Task: estimate the HSE06 result for K2Li2HfS4 [C2/m] (on the lattice of K2Li2HfSe4) (remark: doubtful).
Answer: average electron effective mass 0.62 m0